Simulation summary

| Crystal | Symmetry | Case | Theory | Remark | Result |
|---|---|---|---|---|---|
| Ta2ZnN4 | Fd-3m | - | PBEsol+SOC | - | calculated energy separation between the highest filled and lowest empty states 0.181 eV |
| Al2GaBAs4 | R3m | point defect V_Al (q = 0) (site 1 of 2), 32-atom cell | PBEsol+SOC | - | calculated energy separation between the highest filled and lowest empty states 0.000 eV |
| zincblende GaN | F-43m | point defect Mn_Ga, 1 in 16 | DFT (LDA) | - | calculated energy separation between the highest filled and lowest empty states 0.000 eV |
| HgCd2Se3 | Cm | point defect Se_i (q = 0), 30-atom cell | DFT (LDA) | - | calculated energy separation between the highest filled and lowest empty states 0.000 eV |
| ScLa3O6 | Amm2 | point defect N_O (next to 2 Sc), 1 in 18 | DFT (r2SCAN) | - | calculated energy separation between the highest filled and lowest empty states 1.279 eV |
| In2AsBi | P-4m2 | P substituting for Bi, 1 in 8 | DFT-PBEsol | - | calculated energy separation between the highest filled and lowest empty states 0.000 eV |
| SnAg2Se3 | Fdd2 | - | BLYP+D3(BJ) | doubtful: the k-points may have missed a band edge, or a crossing of bands | calculated energy separation between the highest filled and lowest empty states 0.035 eV |
| Hg5CdTe6 | Pm | point defect Cd_Hg (q = 0) (site 2 of 5), 24-atom cell | SCAN+rVV10 | - | calculated energy separation between the highest filled and lowest empty states 0.000 eV |
| wurtzite-stannite HgCu2GeS4 | - | - | DFT (LDA) | - | calculated energy separation between the highest filled and lowest empty states 0.000 eV |
| In6NAs5 | P3m1 | - | SOGGA | - | calculated energy separation between the highest filled and lowest empty states 0.000 eV |
| Ba2GeBi2 | C2/m | point defect Ca_Ba (10-fold site), 1 in 12 | WC | - | calculated energy separation between the highest filled and lowest empty states 0.000 eV |
| Ga2Al2PAs3 | Cm | neutral Al vacancy (next to 2 As and 2 P), 32-atom cell | DFT (r2SCAN) | - | calculated energy separation between the highest filled and lowest empty states 0.000 eV |
| GaInPSb | P-4m2 | - | SOGGA | - | calculated energy separation between the highest filled and lowest empty states 0.000 eV |
| Ag3AsS4 | Pmn21 | - | PBE0 | - | calculated energy separation between the highest filled and lowest empty states 2.339 eV |
| Ag2CuAsO4 | P1 | Cl substituting for O (site 3 of 4), 1 in 16 | TPSSh | - | calculated energy separation between the highest filled and lowest empty states 0.637 eV; total spin moment per cell 1 μB; highest spin moment of any atom 0.678 μB |
| CuMg5O6 | C2/m | point defect Ag_Cu, 1 in 4 | HISS | - | calculated energy separation between the highest filled and lowest empty states 3.018 eV; highest spin moment of any atom 0.791 μB |
| chalcopyrite GaAgSe2 | - | point defect Ge_Se, 25% Ge | WC | - | calculated energy separation between the highest filled and lowest empty states 0.059 eV |
| Ga4TeSe2S | P3m1 | Sb substituting for S, 1 in 4 | PBE0 | - | calculated energy separation between the highest filled and lowest empty states 0.000 eV |
| In4P2AsSb | Cm | - | AM05 | - | calculated energy separation between the highest filled and lowest empty states 0.069 eV |
| SC16 GaAs | Pa-3 | point defect In_Ga, 1 in 16 | r²SCAN-L | - | calculated energy separation between the highest filled and lowest empty states 0.000 eV |
| fergusonite NbYO4 | - | point defect Ga_Nb, 1 in 4 | DSH | - | calculated energy separation between the highest filled and lowest empty states 3.838 eV; total spin moment per cell 2 μB; highest spin moment of any atom 0.832 μB |
| rhombohedral perovskite GaLaO3 | - | point defect Mo_Ga, 1 in 8 | HSEsol | - | calculated energy separation between the highest filled and lowest empty states 3.011 eV; total spin moment per cell 3 μB; highest spin moment of any atom 1.811 μB |
| rhombohedral CaUO4 | - | point defect V_U (q = 0), 24-atom cell | DFT (r2SCAN) | - | calculated energy separation between the highest filled and lowest empty states 0.000 eV |
| Mo3S3Se2Te | P3m1 | neutral Mo vacancy (next to 6 S), 36-atom cell | rVV10 | doubtful: the moment doesn't fit the electron count, so bands are partly filled on this k-mesh | calculated energy separation between the highest filled and lowest empty states 0.000 eV |